{"formula": "cubic SrO (100)/tetragonal HfO2 (101) heterojunction, fit 4", "xc": "r²SCAN+rVV10 with HSE06 band edges", "valence band discontinuity ΔE_v (positive if higher in the film) [eV]": 2.01, "conduction band discontinuity ΔE_c (positive if higher in the film) [eV]": 0.475}